First-principles data

According to r²SCAN+D3(BJ), an ultrathin sheet of MoVTe4 (Cm) (3 layers) (remark: doubtful) has a work function of 4.90 eV.
At the rVV10 level, an ultrathin sheet of MoReS3Te (Pm) (2 layers) (remark: doubtful) shows a work function of 4.03 eV.
According to SOGGA, the (001) face of monteponite (CdO) (7.1 Å film) (remark: doubtful) has a work function of 4.89 eV.
At the AM05 level, the Y2Pt2Bi (100) surface (P4/mbm) (11.8 Å film) shows a work function of 3.02 eV.
At the r2SCAN meta-GGA level, the Ag2Cu5 (100) surface (I4/mmm) (4.1 Å film) shows a work function of 4.19 eV.
According to DFT (PBEsol), the Sc4TiIr5 (110) surface (P4/mmm) (6.5 Å film) has a work function of 4.33 eV.
According to rev-vdW-DF2, the (110) surface of La3Pt3P2 (Cmcm) (7.8 Å film) has a work function of 3.91 eV.
According to HSE12s, a (100) film of ZrAu2 (about 7 Å thick, with Ag for the outermost Au) has a work function of 3.73 eV.
According to DFT (PBEsol), the Ru2Co3Ni2 (11-20) surface (R3m) (6.4 Å film) has a work function of 4.61 eV.
At the TM level, the Ti4Ru (11-20) surface (R-3m) (4.4 Å film) shows a work function of 4.27 eV.
According to v2-sregTM, the Fe5Ir (010) surface (Cmmm) (17.3 Å film) has a work function of 3.88 eV.
At the SOGGA level, the Sr2CaAg3 (10-10) surface (P-3m1) (9.3 Å film) shows a work function of 2.71 eV.
At the DFT-LDA level, the Ag5Cu4 (10-10) surface (P31m) (16.5 Å film) shows a work function of 4.67 eV.
According to r²SCAN+rVV10, the AlB2-type CrB2 (11-20) surface (4.4 Å film) (remark: doubtful) has a work function of 5.76 eV. Measurements on CrB2 (P6/mmm) find a work function of 3.2 eV (298 K).
According to mBEEF, the (110) surface of AgZn2Ga (P4/mmm) (9.6 Å film) (remark: doubtful) has a work function of 4.37 eV.
According to DFT (PBEsol), the CoPtPdNi (100) surface (I-4m2) (7.5 Å film) has a work function of 5.17 eV.
At the r2SCAN meta-GGA level, the LaCoPdP2 (110) surface (P4/nmm) (6.2 Å film) shows a work function of 3.87 eV.
According to HISS, the TiNi4P2 (001) surface (P4_2/mnm) (5.3 Å film) has a work function of 4.69 eV.
According to rVV10, an ultrathin sheet of NbS2 (R3m) (4 layers) has a work function of 5.49 eV.
At the r2SCAN meta-GGA level, the (010) surface of RuIrO4 (Cmmm) (12.6 Å film) shows a work function of 6.10 eV.
At the HSE06 hybrid DFT level, the (001) surface of Ta2Cr (I4/mmm) (19.3 Å film) shows a work function of 4.22 eV.
At the r²SCAN+rVV10 level, the Ba2NiCu (11-20) surface (R3m) (6.4 Å film) shows a work function of 2.51 eV.
At the HSE06 hybrid DFT level, the Hf2CoAu (010) surface (P2_1/m) (8.3 Å film) shows a work function of 3.96 eV.
According to DFT-LDA, the Ir (311) surface (3.5 Å film) has a work function of 5.22 eV. In experiments on Ir (Fm-3m), the work function is 5.67 eV (one particular crystal face).
At the HSE12s level, the Y2HfGa2 (100) surface (P4/mbm) (7.3 Å film) shows a work function of 2.98 eV.
According to HSE06 hybrid DFT, the (001) surface of LaRhSn2 (Cmcm) (6.9 Å film) has a work function of 4.03 eV.
At the HLE17 level, the AgZn4 (110) surface (C2/m) (10.5 Å film) shows a work function of 4.64 eV.
At the DFT-LDA level, an ultrathin sheet of Zr3NbS8 (R-3m) (1 layer) shows a work function of 5.66 eV.
According to HSE06 hybrid DFT, the MgLa2Y (100) surface (I-4m2) (12.3 Å film) has a work function of 2.88 eV.
According to HSE06 hybrid DFT, the (101) surface of VMo4GeSi2 (I4/mcm) (8.6 Å film) has a work function of 4.27 eV.
At the DFT (PBEsol) level, the Sr2Si (110) surface (Pnma) (6.4 Å film) shows a work function of 2.53 eV.
At the rMS-RPBEl level, the Ti2Fe (110) surface (I4/mmm) (6.3 Å film) shows a work function of 3.94 eV.